First-principles data

near-interfacial O_i defect in a SiO<sub>2</sub>/Si<sub>3</sub>N<sub>4</sub> stack, site in a-Si<sub>3</sub>N<sub>4</sub> at 0.5 Å from interface no. 1, coordinated by 2 Si in the +1 state and by 2 Si in the -2 state by HSE06 (remark: one site in one model; the defect moves or rebonds away from this site; its depth differs with its charge; this method missed its lab check) → (0/-1) charge transition level above the VBM of amorphous Si<sub>3</sub>N<sub>4</sub> 1.64 eV, thermodynamic transition level (0/-1), energy below the conduction band minimum of amorphous Si<sub>3</sub>N<sub>4</sub> 2.81 eV, (0/-1) charge transition level above the VBM of amorphous SiO<sub>2</sub> 4.06 eV, thermodynamic transition level (0/-1), energy below the conduction band minimum of amorphous SiO<sub>2</sub> 3.42 eV, (-1/-2) charge transition level above the VBM of amorphous Si<sub>3</sub>N<sub>4</sub> 1.84 eV, thermodynamic transition level (-1/-2), energy below the conduction band minimum of amorphous Si<sub>3</sub>N<sub>4</sub> 2.60 eV